Computed values

RPBE on rescaled r2SCAN geometries run on platinum dialuminide [Fm-3m], C_{i}, another low-lying site, C displaces Pt and occupies its site, adjacent to 6 Al (host Pt off the lattice sites), 0.60 Å from the nearest ideal Pt site (remark: not checked against measurements; the lowest interstitial has a host atom off its site, which may take a high barrier to reach) finished: ΔE vs. r2SCAN ground-state site (C coordinated by 5 Al, off-site host Pt), excl. ZPE = 0.01 eV
PBEsol on HSE06 geometries run on Si2N2O [Cmc21], C on N's site next to O on N's site, charge +1, spin 1/2, about C1 symmetry finished: net unpaired spin on all carbon atoms combined = 0.73 electrons, net unpaired spin on all nitrogen atoms combined = 0.13 electrons, net unpaired spin on all oxygen atoms combined = 0.08 electrons, net unpaired spin on all silicon atoms combined = 0.06 electrons
DD-PBE0 on HSE06 geometries run on hafnium orthosilicate [I4_1/amd], F_{O}–H_{i} complex, charge +1, spin 1/2, about C1 symmetry, nucleus: F with 1 Si at 1.70 Å and 2 Hf at 2.28 to 2.60 Å, part of the defect, 2.01 Å from the atom with the most spin (remark: this charge is never the stable one) finished: isotropic ¹⁹F hyperfine coupling constant = 408 MHz, anisotropic ¹⁹F hyperfine constant b (A∥ = a + 2b) = 115 MHz, spin density integrated over the atom's Voronoi cell = 0.057 electrons
ωB97M-V//ωB97X-D3(BJ) run on gas-phase dissociative ionization e⁻ + CrCpF → CrF⁺ + Cp + 2 e⁻ (remark: not checked against measurements) finished: thermochemical onset at 0 K = 11.19 eV